| Compound | Space group | observed | Theory | Remark | Enthalpy of formation [eV/atom] |
|---|---|---|---|---|---|
| α-quartz GeO2 | P3121 | formation enthalpy = -131.7 kcal/mol (quartz type) | PBE | doubtful: it includes the strain energy of another functional's geometry | -1.60 |